Compound, Symmetry, Case, Functional, Result
MoNbSe4, -, ultrathin sheet, DFT-r2SCAN, DOS within ~0.2 eV of EF 0.534 states/eV per atom
FeZrSr2O6, "Fm-3m, cubic", -, AM05, DOS within ~0.2 eV of EF 0.366 states/eV per atom; spin polarization near EF -99.98 %; max. atomic spin moment ms 1.595 μB
B2 AgMg, "Pm-3m, cubic", +1.5% biaxial strain in the (111) plane, DFT-PBE, DOS within ~0.2 eV of EF 0.290 states/eV per atom; average Fermi velocity 12.80 10⁵ m/s
V2TiNbSi4, "Pmmm, orthorhombic", "+2% biaxial strain in the (010) plane, other dimensions held", DFT-PBEsol, DOS within ~0.2 eV of EF 0.730 states/eV per atom; mean in-plane stress (negative in compression) 8.295 GPa
AgPt3, "Cmmm, orthorhombic", -, DFT-PBEsol, DOS within ~0.2 eV of EF 0.881 states/eV per atom
CoTiGe, "P-62m, hexagonal", "+1.6% biaxial strain in the (0001) plane, other dimensions held", DFT-PBEsol, DOS within ~0.2 eV of EF 0.830 states/eV per atom; spin polarization near EF 12.56 %; max. atomic spin moment ms 0.293 μB; mean in-plane stress (negative in compression) 5.807 GPa
Sn2CuAgNi4, "R-3m, rhombohedral", +1.6% uniaxial strain along [1-100], DFT-PBE, DOS within ~0.2 eV of EF 0.575 states/eV per atom; strain energy 0.477 meV per atom; longitudinal stress in uniaxial tension (+) or compression (−) 0.493 GPa
Sn2HfTe3S2Se, -, "ultrathin sheet, +1% biaxial strain in its plane", DFT-PBE, DOS within ~0.2 eV of EF 0.231 states/eV per atom; strain energy 1.831 meV per atom; mean normal membrane stress (tension positive) 0.613 N/m
WTaTi, "Imma, orthorhombic", -, DFT-PBEsol, DOS within ~0.2 eV of EF 0.928 states/eV per atom; Voigt–Reuss–Hill shear modulus 66.62 GPa; Hill Young's modulus EH 180.8 GPa
NbPI, "P-6m2, hexagonal", "+1.5% biaxial strain in the (0001) plane, other dimensions held", r²SCAN+rVV10, DOS within ~0.2 eV of EF 1.021 states/eV per atom
PtPdSi2, Pmn21, -, TPSS, DOS within ~0.2 eV of EF 0.271 states/eV per atom
NbPbO3, "Pm-3m, cubic", -, DFT (LDA), DOS within ~0.2 eV of EF 0.406 states/eV per atom